Calculated properties

m-hafnium oxide, nickel incorporated on the hafnium sublattice (Ni_Hf), charge +2, spin 1, about C1 symmetry, nucleus: O with 3 Hf at 2.02 to 2.18 Å, 2.76 Å from the atom with the most spin by DD-PBE0 on HSE06 geometries (remark: a lower, rearranged state exists; the sign means little, as η is near 1) => ¹⁷O quadrupolar coupling constant CQ 1.28 MHz
monoclinic ZrO2 in P21/c, Ge on Zr's site, charge +1, spin 1/2, about C1 symmetry, nucleus: O with 1 Ge at 1.92 Å and 3 Zr at 2.26 to 2.79 Å, 2.47 Å from the atom with the most spin by r2SCAN on HSE06 geometries => ¹⁷O quadrupolar coupling constant CQ -4.29 MHz, Voronoi atomic spin population ρ 0.116 electrons
anatase TiO2 in I41/amd, Al on Ti's site, charge +1, spin 1, about Cs symmetry, nucleus: O with 3 Ti at 1.91 to 2.02 Å, 2.71 Å from the atom with the most spin, mean of 2 alike by r2SCAN on HSE06 geometries (remark: a lower, rearranged state exists) => ¹⁷O quadrupolar coupling constant CQ 1.22 MHz, Voronoi atomic spin population ρ 0.067 electrons
bixbyite indium oxide in Ia-3, indium vacancy (V_In), charge 0, spin 1/2, on the In site with 6 O at a mean 2.19 Å, about C2 symmetry, nucleus: O with 4 In at 2.16 to 2.23 Å, 2.78 Å from the atom with the most spin, mean of 2 alike by r2SCAN on HSE06 geometries => ¹⁷O quadrupolar coupling constant CQ -1.16 MHz, Voronoi atomic spin population ρ 0.021 electrons
rutile germanium dioxide, vacancy–hydrogen complex (V_Ge–H_i), charge -2, spin 1/2, about Cs symmetry, nucleus: O with 2 Ge at 1.78 Å, 2.79 Å from the atom with the most spin, mean of 2 alike by PBEsol on HSE06 geometries (remark: the sign means little, as η is near 1) => ¹⁷O quadrupolar coupling constant CQ -5.99 MHz
low quartz (silica), oxygen–oxygen complex (O_i–O_i), charge +1, spin 1/2, about C2 symmetry, nucleus: O with 2 Si at 1.64 Å, 2.08 Å from the atom with the most spin, mean of 2 alike by PBEsol on HSE06 geometries (remark: the sign means little, as η is near 1) => ¹⁷O quadrupolar coupling constant CQ -4.84 MHz
IGZO in P2/m, nitrogen–silicon complex (N_O–Si_Ga), Ga and Zn ordered in rows, charge +1, spin 1/2, on the O site with 2 Ga and 2 Zn at a mean 2.03 Å, about C1 symmetry, nucleus: O with 1 Si at 1.69 Å and 3 In at 2.27 to 2.32 Å, 2.6 Å from the atom with the most spin by r2SCAN on HSE06 geometries => ¹⁷O quadrupolar coupling constant CQ -2.21 MHz, Voronoi atomic spin population ρ 0.042 electrons
β-gallium oxide, manganese incorporated on the gallium sublattice (Mn_Ga), charge 0, spin 2, on the Ga site with 6 O at a mean 2.00 Å, about C1 symmetry, nucleus: O with 2 Ga at 1.81 to 1.90 Å and 1 Mn at 2.07 Å, 2.07 Å from the atom with the most spin by HSE06 hybrid DFT (remark: the sign means little, as η is near 1) => ¹⁷O quadrupolar coupling constant CQ -4.44 MHz, EFG asymmetry parameter η 0.91
alpha-alumina in R-3c, arsenic incorporated on the aluminum sublattice (As_Al), charge -3, spin 1/2, about C1 symmetry, nucleus: O with 4 Al at 1.82 to 2.02 Å, 2.82 Å from the atom with the most spin by r2SCAN on HSE06 geometries (remark: this charge is never the stable one) => ¹⁷O quadrupolar coupling constant CQ 2.90 MHz, Voronoi atomic spin population ρ 0.038 electrons
wurtzite zinc oxide in P63mc, nitrogen incorporated on the oxygen sublattice (N_O), charge +2, spin 1/2, about Cs symmetry, nucleus: O with 4 Zn at 1.96 to 1.99 Å, 3.28 Å from the atom with the most spin, mean of 2 alike by r2SCAN on HSE06 geometries (remark: this charge is never the stable one) => ¹⁷O quadrupolar coupling constant CQ -0.71 MHz, Voronoi atomic spin population ρ 0.021 electrons
4H-SiC in P63mc, O on C's site next to a vacancy of C, 4H polytype, charge -1, spin 1/2, on the hexagonal site of C and the quasi-cubic site of C, about Cs symmetry, nucleus: O with 3 Si at 1.81 to 1.85 Å, part of the defect, 2.83 Å from the atom with the most spin by r2SCAN on HSE06 geometries => ¹⁷O quadrupolar coupling constant CQ 6.67 MHz, Voronoi atomic spin population ρ 0.031 electrons
hafnon (hafnium silicate), phosphorus incorporated on the silicon sublattice (P_Si), charge -2, spin 1/2, about C1 symmetry, nucleus: O with 1 P at 1.80 Å and 2 Hf at 2.03 to 2.08 Å, 1.8 Å from the atom with the most spin by HSE06 hybrid DFT (remark: this charge is never the stable one; the sign means little, as η is near 1) => ¹⁷O quadrupolar coupling constant CQ -2.97 MHz, EFG asymmetry parameter η 0.96
ordered Hf0.5Zr0.5O2 in Pc, copper incorporated on the hafnium sublattice (Cu_Hf), polar orthorhombic phase, Hf and Zr in alternate (001) planes, charge -2, spin 1/2, about C1 symmetry, nucleus: O with 2 Zr at 1.95 to 2.05 Å and 1 Cu at 2.21 Å, 2.21 Å from the atom with the most spin by HSE06 hybrid DFT (remark: the sign means little, as η is near 1) => ¹⁷O quadrupolar coupling constant CQ 1.11 MHz, EFG asymmetry parameter η 0.93